Computed values

With LAK on r2SCAN geometries, we obtain for an O atom (bonded to 1 In, 1 Ga and 2 Zn; 3.47 Å from the defect) at interstitial H (charge -1; as a hydroxyl; nearest metals Ga at 2.4 Å, Ga at 2.5 Å, Zn at 2.5 Å, Ga at 2.8 Å and In at 2.8 Å) in a-InGaZnO4 cooled at a rate of 3 × 10¹² K/s (remark: such values missed their lab check; a learned potential made the glass; the structure isn't a minimum in HSE06; metals trap two of the electrons, and in HSE06 such forms are almost never as stable as charge +1; includes a lasting rearrangement of the glass) a C_Q(¹⁷O) of 3.08 MHz.